Computed values

Crystal; Symmetry; Functional; Remark; Mixing energy relative to Co4Al3Ge and Co4In3Ge in the Pmmm structure [meV atom⁻¹]
Co4AlIn2Ge; Pmmm; PBEsol+SOC; doubtful: it includes the strain energy of another functional's geometry; 80.07